With DFT-HSE06, we obtain for Cr1 O3 [Pnma, #62] a calculated direct gap Eg^dir of 3.54 eV. Measurements on Cr1 O3 (Ama2) find an optical gap of 2.0 eV.
Calculations on Bi1 F6 Rb1 [R3̄, #148] with DFT-HSE06 yield a calculated energy gap of 5.28 eV.
With DFT-r2SCAN, we obtain for Sc2CuHg [Fm-3m] a calculated density of 7.61 g/cc, a formation energy with respect to competing phases of 28 meV/atom, a cohesive energy Ec of 3.46 eV/atom and a DOS at the Fermi level of 0.68 per eV per atom.
Calculations on Fe1 O6 Sn1 Sr2 [P2₁/c, #14] with r2SCAN+U yield a cell volume per atom of 12.4 A^3/atom.